First-principles data

We ran HSE06+SOC on free holes in orthorhombic Sn3BaTe4 (Cmmm) and found that its S at carrier concentration 1e+18 cm⁻³ and T = 900 K is 102 uV/K, its S at carrier concentration 1e+19 cm⁻³ and T = 900 K is 371 uV/K, its S at carrier concentration 1e+20 cm⁻³ and T = 900 K is 245 uV/K and its S at carrier concentration 1e+21 cm⁻³ and T = 900 K is 117 uV/K. We ran r2SCAN+SOC on electron transport in rhombohedral ZnMgTe2 (R3m) and found that its S at carrier concentration 1e+18 cm⁻³ and T = 900 K is -406 uV/K, its S at carrier concentration 1e+19 cm⁻³ and T = 900 K is -219 uV/K and its S at carrier concentration 1e+20 cm⁻³ and T = 900 K is -97 uV/K. When electron transport in alpha-calcium pentafluoroaluminate is calculated with HSE06+SOC, the S at carrier concentration 1e+18 cm⁻³ and T = 900 K is -564 uV/K, the S at carrier concentration 1e+19 cm⁻³ and T = 900 K is -367 uV/K and the S at carrier concentration 1e+20 cm⁻³ and T = 900 K is -180 uV/K. When electrons in AgBO2 (C2/c) is calculated with r2SCAN+SOC, the S at carrier concentration 1e+18 cm⁻³ and T = 900 K is -619 uV/K, the S at carrier concentration 1e+19 cm⁻³ and T = 900 K is -421 uV/K, the S at carrier concentration 1e+20 cm⁻³ and T = 900 K is -230 uV/K and the S at carrier concentration 1e+21 cm⁻³ and T = 900 K is -82 uV/K. We ran HSE06+SOC on free holes in monoclinic ScYLa2S6 (P2_1/c) and found that its S at carrier concentration 1e+18 cm⁻³ and T = 900 K is 636 uV/K, its S at carrier concentration 1e+19 cm⁻³ and T = 900 K is 438 uV/K, its S at carrier concentration 1e+20 cm⁻³ and T = 900 K is 251 uV/K and its S at carrier concentration 1e+21 cm⁻³ and T = 900 K is 107 uV/K. We ran r2SCAN+SOC on holes in Li2BaCd2Ge2 (R-3m) (remark: The undoped crystal's own electrons and holes change the coefficient by 10 μV/K or more up to 10²¹ per cm³ at 300 K, up to 10²¹ at 600 K and up to 10²¹ at 900 K, and the second set's often at heavier doping and lower temperature too. Those values, of which some even have their sign reversed, hang on the overlap, and on giving electrons and holes the same relaxation time. r2SCAN can close a real gap. HSE06 gives these bands no gap) and found that its S at carrier concentration 1e+18 cm⁻³ and T = 900 K is -15 uV/K, its S at carrier concentration 1e+19 cm⁻³ and T = 900 K is -15 uV/K, its S at carrier concentration 1e+20 cm⁻³ and T = 900 K is -14 uV/K and its S at carrier concentration 1e+21 cm⁻³ and T = 900 K is -4 uV/K. When electrons in Ba2Al2O5 (Imma) is calculated with r2SCAN+SOC, the S at carrier concentration 1e+18 cm⁻³ and T = 900 K is -547 uV/K, the S at carrier concentration 1e+19 cm⁻³ and T = 900 K is -351 uV/K and the S at carrier concentration 1e+20 cm⁻³ and T = 900 K is -168 uV/K. We ran HSE06+SOC on electrons in Ag3Ga(PO4)2 (C2/m) and found that its S at carrier concentration 1e+18 cm⁻³ and T = 900 K is -551 uV/K, its S at carrier concentration 1e+19 cm⁻³ and T = 900 K is -354 uV/K and its S at carrier concentration 1e+20 cm⁻³ and T = 900 K is -170 uV/K.